Task: estimate the optB88-vdW//rev-vdW-DF2 result for α-platinum tetraiodide (remark: not checked against measurements).
Answer: ΔfG at T = 200 °C, harmonic, referenced to Pt(s) + I2(g) at p(I2) = 1 bar -0.177 eV atom⁻¹, ΔfG at T = 300 °C, harmonic, referenced to Pt(s) + I2(g) at p(I2) = 1 bar -0.114 eV atom⁻¹ and ΔfG at T = 400 °C, harmonic, referenced to Pt(s) + I2(g) at p(I2) = 1 bar -0.052 eV atom⁻¹

Q: What does RPBE//rev-vdW-DF2 give for niobium triiodide (NbI3) in P6_3/mcm (remark: not checked against measurements; has imaginary modes; open d shells are described poorly without a U)?
A: The ΔfG at T = 200 °C, harmonic, referenced to Nb(s) + I2(g) at p(I2) = 1 bar is -0.138 eV atom⁻¹, the ΔfG at T = 300 °C, harmonic, referenced to Nb(s) + I2(g) at p(I2) = 1 bar is -0.080 eV atom⁻¹ and the ΔfG at T = 400 °C, harmonic, referenced to Nb(s) + I2(g) at p(I2) = 1 bar is -0.023 eV atom⁻¹.

Q: What does RPBE//rev-vdW-DF2 give for rock-salt zirconium monocarbide (remark: not checked against measurements)?
A: The harmonic formation free energy at 200 °C is -0.844 eV atom⁻¹, the harmonic formation free energy at 300 °C is -0.839 eV atom⁻¹ and the harmonic formation free energy at 400 °C is -0.835 eV atom⁻¹.

Q: What does r2SCAN+rVV10//rev-vdW-DF2 give for WAl12 in Im-3 (remark: not checked against measurements)?
A: The harmonic formation free energy at 200 °C is -0.053 eV atom⁻¹, the harmonic formation free energy at 300 °C is -0.051 eV atom⁻¹ and the harmonic formation free energy at 400 °C is -0.048 eV atom⁻¹.

Q: What does optB88-vdW//rev-vdW-DF2 give for tugarinovite (molybdenum dioxide) (remark: not checked against measurements)?
A: The ΔfG at T = 200 °C, harmonic, referenced to Mo(s) + O2(g) at p(O2) = 1 bar is -1.870 eV atom⁻¹, the ΔfG at T = 300 °C, harmonic, referenced to Mo(s) + O2(g) at p(O2) = 1 bar is -1.806 eV atom⁻¹ and the ΔfG at T = 400 °C, harmonic, referenced to Mo(s) + O2(g) at p(O2) = 1 bar is -1.744 eV atom⁻¹.

Task: estimate the rev-vdW-DF2 result for RhF5 in P21/c (remark: not checked against measurements; open d shells are described poorly without a U).
Answer: ΔfG at T = 200 °C, harmonic, referenced to Rh(s) + F2(g) at p(F2) = 1 bar -1.083 eV atom⁻¹, ΔfG at T = 300 °C, harmonic, referenced to Rh(s) + F2(g) at p(F2) = 1 bar -1.019 eV atom⁻¹ and ΔfG at T = 400 °C, harmonic, referenced to Rh(s) + F2(g) at p(F2) = 1 bar -0.956 eV atom⁻¹

Q: What does r2SCAN+rVV10//rev-vdW-DF2 give for Pt5P2 in C2/c (remark: not checked against measurements)?
A: The ΔGf(200 °C) in the harmonic approximation, relative to solid Pt and black P is -0.430 eV atom⁻¹, the ΔGf(300 °C) in the harmonic approximation, relative to solid Pt and black P is -0.429 eV atom⁻¹ and the ΔGf(400 °C) in the harmonic approximation, relative to solid Pt and black P is -0.428 eV atom⁻¹.

Q: What does optB88-vdW//rev-vdW-DF2 give for cubic scandium dodecaboride (remark: not checked against measurements)?
A: The harmonic formation free energy at 200 °C is -0.248 eV atom⁻¹, the harmonic formation free energy at 300 °C is -0.250 eV atom⁻¹ and the harmonic formation free energy at 400 °C is -0.252 eV atom⁻¹.

Task: estimate the optB88-vdW//rev-vdW-DF2 result for η2-CuAl in C2/m (remark: not checked against measurements).
Answer: harmonic formation free energy at 200 °C -0.219 eV atom⁻¹, harmonic formation free energy at 300 °C -0.218 eV atom⁻¹ and harmonic formation free energy at 400 °C -0.217 eV atom⁻¹

Q: What does optB88-vdW//rev-vdW-DF2 give for L12 NbZn3 in Pm-3m (remark: not checked against measurements)?
A: The harmonic formation free energy at 200 °C is -0.123 eV atom⁻¹, the harmonic formation free energy at 300 °C is -0.114 eV atom⁻¹ and the harmonic formation free energy at 400 °C is -0.106 eV atom⁻¹.

Task: estimate the optB88-vdW//rev-vdW-DF2 result for tantalum dihydride (TaH2) in Fm-3m (remark: not checked against measurements).
Answer: ΔfG at T = 200 °C, harmonic, referenced to Ta(s) + H2(g) at p(H2) = 1 bar 0.149 eV atom⁻¹, ΔfG at T = 300 °C, harmonic, referenced to Ta(s) + H2(g) at p(H2) = 1 bar 0.196 eV atom⁻¹ and ΔfG at T = 400 °C, harmonic, referenced to Ta(s) + H2(g) at p(H2) = 1 bar 0.244 eV atom⁻¹

Q: What does optB88-vdW//rev-vdW-DF2 give for nickel nitride (Ni3N) in P6_322 (remark: not checked against measurements)?
A: The ΔfG at T = 200 °C, harmonic, referenced to Ni(s) + N2(g) at p(N2) = 1 bar is 0.083 eV atom⁻¹, the ΔfG at T = 300 °C, harmonic, referenced to Ni(s) + N2(g) at p(N2) = 1 bar is 0.103 eV atom⁻¹ and the ΔfG at T = 400 °C, harmonic, referenced to Ni(s) + N2(g) at p(N2) = 1 bar is 0.123 eV atom⁻¹.